First-principles data

Q: What does PET-MAD-S 1.6+D3(BJ) (machine-learned potential) give for an isolated sheet of Al₂S₂Se in C2/m (2 layers)?
A: The cleavage energy E_cl is 0.29 J m⁻².

Task: estimate the rVV10 result for a sheet of TaSnS4 in C2/m (3 layers).
Answer: cleavage energy E_cl 0.41 J m⁻²

Q: What does rVV10 give for an isolated sheet of HfSbS₄ in C2/m (2 layers)?
A: The cleavage energy E_cl is 0.38 J m⁻².

Task: estimate the optPBE-vdW result for a sheet of TaSn3S8 in C2/m (1 layer).
Answer: cleavage energy E_cl 0.31 J m⁻²